First-principles data

Q: What does PBEsol give for Na2HgSnSeS3 (P1, no. 1)?
A: The volume is 27.5 Å³/atom.

Task: estimate the HSE06 result for SrPt2Al9 (P6/mmm, no. 191).
Answer: volume 19.2 Å³/atom

Q: What does r²SCAN give for Sn2Si7Ge (Cm, no. 8)?
A: The volume is 23.0 Å³/atom.

Task: estimate the r²SCAN+rVV10 result for PtPbSbO6 (P312, no. 149).
Answer: volume 13.2 Å³/atom